Calculated properties

amorphous SiO2 with 4.1 OH per nm², reaction C6H15OSi* + H* → C6H16OSi at a full inhibitor layer of (tert-butyl)(dimethylamino)dimethylsilane (bound by SiMe2(tBu)(NMe2) + H* → SiC6H15* + C2H7N; 2.1 per nm²), 1.45 nm² cell by r2SCAN+rVV10 (remark: one patch of a glass that a learned potential made; the slab has a lower form) => partial charge of the reacting Si atom at the transition state from Bader analysis 3.34 e, partial charge of the reacting H atom at the transition state from Bader analysis 0.66 e
β-Si3N4(0001) with 6.0 NH2 and 6.0 NH per nm², etch step (*N)2(*NH)SiF + MeOH(g) → (*N)2SiF(OCH3)···*NH2 (MeOH adding across the Si-N back bond (to *NH)), 1.50 nm² cell by r2SCAN+rVV10 => TS Bader partial charge on the reacting Si atom 3.24 e, TS Bader partial charge on the reacting N atom -1.91 e, TS Bader partial charge on the reacting O atom -1.26 e, TS Bader partial charge on the reacting H atom 0.55 e